First-principles data

At the r²SCAN level, rhombohedral FrIF6 (space group R-3, no. 148) shows an energy above hull of 11 meV/atom, a density of 4.84 g/cm³ and a formation energy with spin-orbit coupling of -2.009 eV/atom.
According to r²SCAN, BaPdCuIn (space group R3m) has a formation energy of -0.45 eV per atom.
At the r²SCAN+U level, Li2Ti2(PO4)3 (space group Pbcn) shows a density of 2.91 g/cm³.
According to r²SCAN, orthorhombic YMn2AlC (space group Cmcm, no. 63) has a states at the Fermi level per eV per atom of its element (Y 4d) of 0.29, a states at the Fermi level per eV per atom of its element (Mn 3d) of 0.46, a states at the Fermi level per eV per atom of its element (Al 3p) of 0.16 and a states at the Fermi level per eV per atom of its element (C 2p) of 0.11.